Relaxed structures from a DFT study of Ni substituting for Ru at the coincidence interface of RuAl(110) with Si-terminated 3C-SiC(111)

They can include metastable forms and reference structures, such as a clean host or a free molecule. Learned potentials proposed many of the starting structures, and made any amorphous part.

A periodic cell (Al78C80NiRu77Si80), relaxed in r2SCAN with the first 66 atoms held:
316
Lattice="-8.9482 8.4365 0 -5.9655 -12.6547 0 -0.5415 -0.1772 22.9711" pbc="T T T"
Si -8.289 -10.577 20.204
Si -5.266 -9.76 20.234
Si -10.53 -8.459 20.198
Si -4.512 -6.818 20.2
Si -12.781 -6.377 20.186
Si -9.772 -5.571 20.23
Si -6.78 -4.674 20.187
Si -14.988 -4.277 20.176
Si -3.815 -3.89 20.176
Si -11.979 -3.455 20.225
Si -9.026 -2.583 20.207
Si -6.049 -1.75 20.206
Si -3.044 -0.958 20.249
Si -11.249 -0.465 20.199
Si -8.294 0.38 20.213
Si -5.274 1.254 20.211
Si -10.504 2.497 20.154
Si -7.533 3.328 20.23
Si -9.776 5.386 20.202
Si -7.515 -7.658 20.253
C -7.003 -9.369 20.807
C -9.242 -7.257 20.842
C -3.278 -5.556 20.793
C -11.516 -5.171 20.834
C -8.513 -4.281 20.769
C -5.529 -3.414 20.829
C -2.553 -2.675 20.818
C -10.742 -2.168 20.755
C -12.961 -0.067 20.777
C -10.011 0.809 20.804
C -7.011 1.589 20.839
C -9.258 3.713 20.79
C -6.299 4.602 20.774
C -8.579 6.693 20.828
C -6.235 -6.356 20.936
C -13.73 -3.068 20.883
C -7.768 -1.312 20.882
C -4.812 -0.457 20.858
C -1.851 0.372 20.894
C -4.04 2.533 20.858
Ru -6.372 -0.106 22.499
Ru -6.388 -4.475 22.636
Ru -15.377 -4.432 22.608
Ru -3.488 -0.151 22.619
Ru -9.481 -8.559 22.699
Ru -6.478 -8.618 22.744
Ru -3.326 -4.41 22.695
Ru -9.369 -4.341 22.678
Ru -9.439 -0.077 22.74
Al -11.008 1.851 22.734
Al -10.937 -6.439 22.801
Ru -12.351 -4.352 22.76
Al -4.968 -2.362 22.795
Al -2.024 -2.256 22.817
Al -10.909 -2.214 22.808
Al -7.884 -2.237 22.832
Al -7.847 1.945 22.787
Ru -6.439 4.141 22.818
Al -7.944 6.161 22.79
Al -7.885 -10.7 22.891
Al -7.975 -6.51 22.857
Al -4.991 -6.472 22.894
Al -13.923 -2.303 22.874
Ru -12.575 -0.149 22.872
Al -4.851 2.02 22.853
Ru -9.382 3.953 22.886
Al -7.37 -4.188 1.831
Al -4.387 -4.207 1.835
Ru -5.879 -2.089 1.839
Ru -8.9 2.177 1.822
Ru -8.886 6.317 1.837
Ru -5.905 -10.551 1.912
Al -10.321 -8.415 1.908
Al -7.414 -8.413 1.865
Ru -11.86 -6.309 1.897
Ru -8.897 -6.275 1.889
Ru -5.916 -6.307 1.931
Al -13.361 -4.206 1.899
Al -10.403 -4.174 1.911
Ru -11.871 -2.062 1.891
Ru -8.868 -2.089 1.859
Ru -2.934 -2.067 1.866
Al -10.33 0.016 1.908
Al -7.375 0.025 1.863
Al -4.422 0.016 1.853
Al -1.398 -0.003 1.892
Ru -11.866 2.1 1.906
Ru -5.878 2.123 1.856
Ru -2.896 2.095 1.91
Al -4.475 -8.425 1.987
Al -7.352 4.243 1.99
Al -10.454 4.251 1.956
Al -7.37 -10.55 4.038
Ru -8.864 -8.434 3.993
Ru -5.92 -8.433 4.026
Al -10.374 -6.316 4.009
Al -7.397 -6.311 4.013
Al -4.404 -6.322 4.04
Ru -14.848 -4.221 3.999
Ru -11.881 -4.207 3.995
Ru -8.875 -4.199 3.968
Ru -5.885 -4.197 3.958
Ru -2.947 -4.204 4.008
Al -13.361 -2.094 4.034
Al -10.375 -2.089 3.997
Al -7.383 -2.089 3.987
Al -4.4 -2.088 4.012
Al -1.431 -2.102 4.005
Ru -11.859 0.021 4.023
Ru -8.877 0.028 3.981
Ru -5.898 0.011 3.966
Ru -2.913 0.004 3.995
Al -10.37 2.128 4.017
Al -7.412 2.127 3.981
Al -4.407 2.115 4.01
Ru -8.903 4.231 4.003
Ru -5.881 4.225 4
Al -7.407 6.328 3.997
Al -10.376 -4.21 6.044
Al -7.379 -4.208 6.043
Al -10.37 -8.439 6.081
Al -7.38 -8.445 6.117
Al -4.407 -8.422 6.127
Ru -11.887 -6.317 6.102
Ru -8.868 -6.331 6.098
Ru -5.902 -6.329 6.142
Al -13.371 -4.205 6.108
Al -4.412 -4.213 6.116
Ru -11.864 -2.085 6.139
Ru -8.89 -2.099 6.098
Ru -5.895 -2.108 6.113
Al -10.368 0.021 6.114
Al -7.399 0.007 6.083
Al -4.408 -0.004 6.085
Al -1.421 -0.003 6.122
Ru -8.893 2.131 6.147
Ru -5.925 2.109 6.089
Ru -2.905 2.089 6.117
Al -10.383 4.227 6.117
Al -7.405 4.223 6.069
Ru -8.891 6.327 6.147
Ru -5.888 -10.542 6.173
Ru -2.905 -2.108 6.164
Ru -11.861 2.135 6.158
Ru -8.891 -4.226 8.119
Al -4.446 2.098 8.112
Ru -8.878 -8.456 8.175
Al -10.358 -6.342 8.153
Ru -5.942 -4.262 8.194
Ru -14.849 -4.24 8.245
Ru -11.836 -4.206 8.165
Al -10.378 -2.072 8.214
Al -7.423 -2.115 8.173
Ru -8.874 0.001 8.226
Ru -5.894 -0.028 8.174
Al -7.383 2.107 8.246
Ru -8.867 4.249 8.238
Ru -5.934 4.238 8.156
Al -7.391 -10.568 8.256
Ru -5.894 -8.404 8.259
Al -7.413 -6.356 8.275
Al -4.418 -6.315 8.295
Ru -2.9 -4.205 8.272
Al -4.415 -2.152 8.256
Al -13.31 -2.084 8.288
Al -1.418 -2.105 8.344
Ru -2.939 -0.048 8.254
Ru -11.865 0.068 8.26
Al -10.349 2.128 8.324
Al -7.396 6.361 8.285
Al -10.412 -8.443 10.108
Al -7.431 -8.531 10.203
Al -7.53 -4.218 10.164
Al -4.504 -4.235 10.151
Al -13.231 -4.133 10.183
Al -10.311 -4.133 10.165
Al -7.336 -0.035 10.225
Al -10.354 0.059 10.242
Al -10.26 4.2 10.227
Al -7.355 4.252 10.207
Al -4.413 -8.458 10.287
Ru -6.021 -2.166 10.299
Ni -8.89 -2.124 10.272
Al -4.474 -0.158 10.284
Al -1.481 0.038 10.255
Ru -5.742 2.059 10.325
Ru -3.006 2.078 10.339
Ru -5.855 -10.564 10.378
Ru -11.811 -6.32 10.35
Ru -9.036 -6.317 10.378
Ru -11.733 -2.076 10.454
Ru -8.761 2.061 10.542
Ru -11.955 2.19 10.64
Ru -6.072 -6.305 10.807
Ru -2.91 -2.303 10.847
Ru -8.821 6.527 10.773
Si -10.404 2.414 12.531
Si -8.3 -10.529 12.599
Si -5.369 -9.761 12.59
Si -7.591 -7.566 12.645
Si -4.509 -6.818 12.599
Si -12.738 -6.377 12.557
Si -9.749 -5.496 12.572
Si -15.006 -4.184 12.617
Si -3.855 -3.769 12.65
Si -11.99 -3.291 12.615
Si -9.035 -2.492 12.572
Si -6.076 -1.639 12.588
Si -11.32 -0.564 12.643
Si -5.356 1.336 12.625
Si -7.612 3.259 12.621
Si -10.571 -8.477 12.671
Si -6.783 -4.604 12.654
Si -3.122 -0.768 12.7
Si -8.333 0.516 12.662
Si -9.811 5.44 12.666
C -3.282 -5.497 13.13
C -6.287 -6.333 13.19
C -11.51 -5.055 13.194
C -8.526 -4.208 13.249
C -2.587 -2.511 13.213
C -8.525 6.729 13.17
C -7.075 -9.265 13.284
C -9.316 -7.193 13.286
C -5.553 -3.356 13.293
C -13.747 -2.98 13.304
C -7.8 -1.225 13.262
C -4.842 -0.376 13.293
C -13.045 -0.065 13.271
C -1.822 0.431 13.286
C -10.08 0.755 13.317
C -4.065 2.525 13.338
C -9.321 3.767 13.298
C -6.349 4.585 13.255
C -10.725 -2.156 13.392
C -7.057 1.668 13.396
Si -6.288 -6.359 15.144
Si -3.301 -5.532 15.104
Si -11.518 -5.085 15.121
Si -8.535 -4.228 15.147
Si -8.54 6.712 15.132
Si -7.062 -9.289 15.17
Si -9.293 -7.198 15.178
Si -5.56 -3.384 15.169
Si -13.759 -2.981 15.173
Si -2.598 -2.542 15.162
Si -10.757 -2.147 15.221
Si -7.799 -1.265 15.159
Si -4.827 -0.41 15.177
Si -13.025 -0.051 15.159
Si -1.828 0.414 15.175
Si -10.046 0.786 15.183
Si -7.051 1.667 15.225
Si -4.062 2.517 15.206
Si -9.304 3.759 15.168
Si -6.319 4.598 15.153
C -5.038 -5.099 15.734
C -11.044 4.191 15.749
C -6.547 -10.987 15.794
C -8.778 -8.877 15.828
C -5.8 -8.044 15.788
C -11.035 -6.778 15.769
C -8.023 -5.934 15.764
C -13.264 -4.688 15.76
C -10.267 -3.852 15.81
C -7.287 -2.971 15.786
C -4.313 -2.119 15.784
C -12.509 -1.731 15.808
C -1.329 -1.301 15.759
C -9.517 -0.881 15.83
C -6.547 -0.026 15.833
C -3.556 0.816 15.82
C -11.782 1.226 15.769
C -8.804 2.071 15.804
C -5.8 2.93 15.825
C -8.052 5.024 15.772
Si -6.545 -10.993 17.683
Si -8.777 -8.88 17.711
Si -5.791 -8.059 17.695
Si -11.029 -6.788 17.672
Si -8.025 -5.95 17.68
Si -5.043 -5.112 17.651
Si -13.259 -4.687 17.664
Si -10.268 -3.85 17.7
Si -7.287 -2.985 17.677
Si -4.31 -2.144 17.684
Si -12.503 -1.733 17.693
Si -1.329 -1.316 17.679
Si -9.52 -0.881 17.696
Si -6.544 -0.029 17.709
Si -3.558 0.81 17.705
Si -11.77 1.215 17.665
Si -8.785 2.062 17.685
Si -5.795 2.929 17.697
Si -11.034 4.174 17.659
Si -8.044 5.01 17.676
C -8.275 -10.588 18.322
C -5.285 -9.762 18.319
C -10.514 -8.466 18.303
C -7.51 -7.625 18.337
C -4.55 -6.792 18.3
C -12.774 -6.374 18.291
C -9.767 -5.546 18.317
C -6.77 -4.689 18.284
C -15.004 -4.261 18.289
C -3.815 -3.843 18.276
C -12.014 -3.439 18.31
C -9.007 -2.578 18.313
C -6.037 -1.727 18.32
C -3.062 -0.894 18.335
C -11.254 -0.467 18.291
C -8.276 0.375 18.324
C -5.284 1.236 18.327
C -10.525 2.48 18.271
C -7.532 3.315 18.312
C -9.779 5.427 18.288

A periodic cell (Al78C80NiRu77Si80), relaxed in r2SCAN with the first 66 atoms held:
316
Lattice="-8.9482 8.4365 0 -5.9655 -12.6547 0 -0.5415 -0.1772 22.9711" pbc="T T T"
Si -8.289 -10.577 20.204
Si -5.266 -9.76 20.234
Si -10.53 -8.459 20.198
Si -4.512 -6.818 20.2
Si -12.781 -6.377 20.186
Si -9.772 -5.571 20.23
Si -6.78 -4.674 20.187
Si -14.988 -4.277 20.176
Si -3.815 -3.89 20.176
Si -11.979 -3.455 20.225
Si -9.026 -2.583 20.207
Si -6.049 -1.75 20.206
Si -3.044 -0.958 20.249
Si -11.249 -0.465 20.199
Si -8.294 0.38 20.213
Si -5.274 1.254 20.211
Si -10.504 2.497 20.154
Si -7.533 3.328 20.23
Si -9.776 5.386 20.202
Si -7.515 -7.658 20.253
C -7.003 -9.369 20.807
C -9.242 -7.257 20.842
C -3.278 -5.556 20.793
C -11.516 -5.171 20.834
C -8.513 -4.281 20.769
C -5.529 -3.414 20.829
C -2.553 -2.675 20.818
C -10.742 -2.168 20.755
C -12.961 -0.067 20.777
C -10.011 0.809 20.804
C -7.011 1.589 20.839
C -9.258 3.713 20.79
C -6.299 4.602 20.774
C -8.579 6.693 20.828
C -6.235 -6.356 20.936
C -13.73 -3.068 20.883
C -7.768 -1.312 20.882
C -4.812 -0.457 20.858
C -1.851 0.372 20.894
C -4.04 2.533 20.858
Ru -6.372 -0.106 22.499
Ru -6.388 -4.475 22.636
Ru -15.377 -4.432 22.608
Ru -3.488 -0.151 22.619
Ru -9.481 -8.559 22.699
Ru -6.478 -8.618 22.744
Ru -3.326 -4.41 22.695
Ru -9.369 -4.341 22.678
Ru -9.439 -0.077 22.74
Al -11.008 1.851 22.734
Al -10.937 -6.439 22.801
Ru -12.351 -4.352 22.76
Al -4.968 -2.362 22.795
Al -2.024 -2.256 22.817
Al -10.909 -2.214 22.808
Al -7.884 -2.237 22.832
Al -7.847 1.945 22.787
Ru -6.439 4.141 22.818
Al -7.944 6.161 22.79
Al -7.885 -10.7 22.891
Al -7.975 -6.51 22.857
Al -4.991 -6.472 22.894
Al -13.923 -2.303 22.874
Ru -12.575 -0.149 22.872
Al -4.851 2.02 22.853
Ru -9.382 3.953 22.886
Al -7.369 -4.182 1.829
Al -4.389 -4.203 1.838
Ru -5.88 -2.083 1.837
Ru -8.9 2.185 1.82
Ru -8.885 6.324 1.837
Ru -5.904 -10.544 1.912
Al -10.323 -8.408 1.909
Al -7.414 -8.407 1.864
Ru -11.86 -6.3 1.897
Ru -8.899 -6.268 1.892
Ru -5.918 -6.301 1.932
Al -13.359 -4.2 1.902
Al -10.406 -4.167 1.913
Ru -11.873 -2.055 1.887
Ru -8.869 -2.083 1.86
Ru -2.934 -2.061 1.864
Al -10.333 0.023 1.91
Al -7.374 0.031 1.861
Al -4.422 0.023 1.85
Al -1.398 0.003 1.887
Ru -11.866 2.103 1.906
Ru -5.878 2.132 1.856
Ru -2.895 2.1 1.907
Al -4.475 -8.418 1.99
Al -10.455 4.257 1.956
Al -7.35 4.252 1.992
Al -7.37 -10.535 4.036
Ru -8.865 -8.418 3.99
Ru -5.925 -8.419 4.025
Al -10.377 -6.296 4.015
Al -7.4 -6.296 4.017
Al -4.406 -6.31 4.04
Ru -14.849 -4.206 3.994
Ru -11.881 -4.19 4.004
Ru -8.872 -4.181 3.965
Ru -5.891 -4.185 3.964
Ru -2.947 -4.193 4.007
Al -13.359 -2.079 4.041
Al -10.382 -2.073 3.997
Al -7.385 -2.073 3.985
Al -4.398 -2.078 4.004
Al -1.429 -2.09 4.001
Ru -11.863 0.033 4.025
Ru -8.875 0.042 3.978
Ru -5.895 0.025 3.961
Ru -2.912 0.018 3.988
Al -10.371 2.138 4.016
Al -7.411 2.142 3.978
Al -4.409 2.132 4.005
Ru -8.902 4.244 4.003
Ru -5.882 4.245 4.003
Al -7.403 6.345 4.003
Al -10.371 -4.189 6.047
Al -10.37 -8.41 6.08
Al -7.385 -8.423 6.116
Al -4.411 -8.412 6.121
Ru -11.883 -6.268 6.132
Ru -8.874 -6.3 6.106
Ru -5.905 -6.307 6.146
Al -13.373 -4.185 6.103
Al -7.397 -4.186 6.06
Al -4.41 -4.197 6.118
Ru -8.903 -2.075 6.092
Ru -5.889 -2.093 6.098
Al -10.378 0.035 6.106
Al -7.393 0.025 6.075
Al -4.4 0.014 6.075
Al -1.422 0.016 6.114
Ru -5.925 2.132 6.083
Ru -2.907 2.112 6.108
Ru -8.892 2.151 6.146
Al -10.385 4.246 6.118
Al -7.402 4.253 6.069
Ru -8.891 6.349 6.145
Ru -5.892 -10.527 6.172
Ru -11.864 -2.092 6.165
Ru -2.901 -2.091 6.154
Ru -11.862 2.149 6.156
Ru -8.94 -4.192 8.137
Al -7.415 -2.084 8.123
Al -4.44 2.129 8.101
Al -7.4 -10.542 8.25
Ru -8.881 -8.432 8.176
Al -10.357 -6.314 8.155
Ru -14.827 -4.219 8.236
Ni -11.839 -4.171 8.155
Ru -5.946 -4.239 8.198
Al -4.398 -2.127 8.236
Al -10.382 -2.033 8.234
Ru -5.869 0.003 8.155
Ru -8.876 0.063 8.198
Al -7.364 2.14 8.245
Ru -8.869 4.266 8.234
Ru -5.933 4.272 8.155
Ru -5.902 -8.374 8.255
Al -7.429 -6.32 8.272
Al -4.422 -6.29 8.295
Ru -2.908 -4.186 8.275
Al -13.327 -2.057 8.273
Al -1.417 -2.087 8.342
Ru -2.925 -0.021 8.25
Ru -11.877 0.087 8.253
Al -10.362 2.156 8.321
Al -7.404 6.381 8.27
Al -10.43 -8.369 10.112
Al -7.435 -8.506 10.2
Al -7.528 -4.205 10.175
Al -4.517 -4.201 10.159
Al -13.246 -4.113 10.156
Al -10.314 -4.086 10.198
Al -10.386 0.082 10.232
Al -7.284 0.056 10.188
Al -10.257 4.217 10.225
Al -7.349 4.279 10.205
Al -4.43 -8.431 10.284
Ru -11.845 -6.232 10.308
Ru -5.995 -2.113 10.255
Ru -8.837 -2.046 10.289
Al -4.448 -0.14 10.279
Al -1.48 0.06 10.257
Ru -5.709 2.102 10.33
Ru -3.025 2.114 10.348
Ru -5.87 -10.543 10.36
Ru -9.041 -6.291 10.37
Ru -11.81 -2.073 10.437
Ru -8.768 2.089 10.532
Ru -11.963 2.216 10.645
Ru -6.079 -6.288 10.817
Ru -2.899 -2.292 10.843
Ru -8.822 6.534 10.758
Si -12.724 -6.394 12.541
Si -10.399 2.404 12.529
Si -8.294 -10.542 12.602
Si -5.366 -9.774 12.582
Si -4.506 -6.83 12.603
Si -9.748 -5.513 12.575
Si -15.005 -4.2 12.618
Si -3.85 -3.782 12.647
Si -11.997 -3.302 12.613
Si -9.039 -2.541 12.62
Si -6.071 -1.658 12.575
Si -11.315 -0.587 12.635
Si -5.352 1.322 12.625
Si -7.612 3.243 12.609
Si -10.565 -8.516 12.67
Si -7.587 -7.583 12.652
Si -6.785 -4.63 12.673
Si -3.121 -0.78 12.702
Si -8.333 0.477 12.653
Si -9.805 5.433 12.66
C -3.278 -5.51 13.129
C -6.282 -6.354 13.2
C -11.508 -5.066 13.191
C -2.583 -2.523 13.211
C -6.344 4.568 13.245
C -8.516 6.714 13.165
C -7.07 -9.279 13.286
C -9.317 -7.215 13.279
C -8.522 -4.243 13.282
C -5.554 -3.372 13.287
C -13.75 -2.993 13.302
C -7.794 -1.253 13.27
C -4.842 -0.392 13.29
C -13.039 -0.08 13.268
C -1.819 0.418 13.286
C -10.077 0.739 13.306
C -9.317 3.758 13.294
C -10.732 -2.175 13.4
C -7.06 1.647 13.382
C -4.059 2.499 13.351
Si -3.298 -5.542 15.102
Si -11.518 -5.095 15.12
Si -6.317 4.587 15.145
Si -8.536 6.702 15.128
Si -7.059 -9.301 15.172
Si -9.293 -7.213 15.176
Si -6.286 -6.372 15.151
Si -8.533 -4.249 15.166
Si -5.559 -3.395 15.166
Si -13.76 -2.991 15.172
Si -2.595 -2.552 15.159
Si -10.76 -2.159 15.227
Si -7.796 -1.28 15.166
Si -4.827 -0.422 15.175
Si -13.022 -0.062 15.157
Si -1.827 0.404 15.176
Si -10.043 0.774 15.176
Si -7.051 1.654 15.218
Si -4.059 2.501 15.212
Si -9.301 3.75 15.164
C -5.035 -5.109 15.733
C -11.042 4.182 15.747
C -6.546 -10.998 15.796
C -8.777 -8.889 15.829
C -5.797 -8.056 15.791
C -11.034 -6.789 15.766
C -8.022 -5.953 15.773
C -13.263 -4.697 15.759
C -10.267 -3.863 15.816
C -7.284 -2.985 15.792
C -4.312 -2.13 15.782
C -12.511 -1.741 15.811
C -1.326 -1.311 15.757
C -9.517 -0.892 15.829
C -6.546 -0.037 15.833
C -3.555 0.802 15.823
C -11.779 1.216 15.765
C -8.803 2.061 15.799
C -5.8 2.918 15.82
C -8.049 5.014 15.768
Si -6.544 -11 17.684
Si -8.776 -8.887 17.712
Si -5.79 -8.066 17.697
Si -11.029 -6.794 17.67
Si -8.024 -5.96 17.685
Si -5.041 -5.118 17.65
Si -13.258 -4.693 17.664
Si -10.269 -3.856 17.703
Si -7.285 -2.992 17.681
Si -4.309 -2.15 17.683
Si -12.503 -1.739 17.694
Si -1.327 -1.322 17.678
Si -9.519 -0.887 17.696
Si -6.543 -0.034 17.709
Si -3.557 0.802 17.706
Si -11.768 1.209 17.663
Si -8.784 2.056 17.682
Si -5.795 2.922 17.694
Si -11.032 4.169 17.657
Si -8.042 5.004 17.673
C -8.275 -10.594 18.323
C -5.284 -9.768 18.32
C -10.514 -8.472 18.302
C -7.509 -7.633 18.34
C -4.548 -6.798 18.3
C -12.773 -6.38 18.29
C -9.766 -5.552 18.318
C -6.769 -4.696 18.286
C -15.003 -4.266 18.289
C -3.813 -3.848 18.275
C -12.015 -3.444 18.312
C -9.007 -2.583 18.314
C -6.036 -1.732 18.32
C -3.061 -0.9 18.335
C -11.254 -0.472 18.291
C -8.275 0.37 18.323
C -5.284 1.231 18.327
C -10.523 2.475 18.27
C -7.532 3.31 18.311
C -9.777 5.421 18.287
